First-principles data

| Formula | Case | Theory | Largest Cl-B-allyl angle [degrees] |
|---|---|---|---|
| gaseous B(allyl)Cl2⁻ | doublet, anion of: (allyl)dichloroborane | ωB97X-D3(BJ) | 136 |